First-principles data

Calculations on oxygen in an interstitial position (Oᵢ) in InN (q = +1, 1 unpaired spin) with DFT-r2SCAN (remark: rough, as an atom is too loosely held to be harmonic) yield an on-site IFC of O (softest axis) of 1.6 eV/Å², an on-site force constant of O along the intermediate principal axis of 11.6 eV/Å² and an on-site force constant of O along the stiffest direction of 35.4 eV/Å².